Calculated properties

| crystal | system | theory | remark | result |
|---|---|---|---|---|
| elementary step RuH2(PF3)4* → RuH2(PF3)3* + PF3* on RuAl(110) with mixed Al/Ru termination | - | harmonic transition-state theory on RPBE//rev-vdW-DF2 | only an estimate, as no saddle converged | log10(k_rev/s⁻¹) at 300 °C, per site at unit coverages -14.6; reactive sticking coefficient at 300 °C (log10) -13.5 |
| *N2O → *NO + *N on CH2CHCH2*-precovered Mo(110), 2.7 CH2CHCH2* nm⁻² | lateral cell area: 1.12 nm² | harmonic transition-state theory on r2SCAN+rVV10//rev-vdW-DF2 | the same calculation in rev-vdW-DF2 missed its lab check on clean surfaces' barriers | log10(k_rev/s⁻¹) at 300 °C, per site at unit coverages -9.6; log10 of the reactive sticking probability at 300 °C, assuming no blocking by the layer 0.0 |
| reaction Ru(tmm)(CO)3* + O* → Ru(CO)3* + CH2C(CH2)CH2O* on Ru(10-11) | tmm: trimethylenemethane | harmonic transition-state theory on optB88-vdW//rev-vdW-DF2 | the same calculation in rev-vdW-DF2 missed its lab check on barriers; a ligand is bound by another atom than usual; only an estimate, as no saddle converged | log10(k_rev/s⁻¹) at 300 °C, per site at unit coverages 3.0 |
| O2(ad) → 2 O(ad) on the MeCp-precovered Ir(211) surface, 1.6 MeCp per nm² | lateral cell area: 1.82 nm² | harmonic transition-state theory on RPBE//rev-vdW-DF2 | no saddle was found on the path | log10(k_rev/s⁻¹) at 300 °C, per site at unit coverages -8.8 |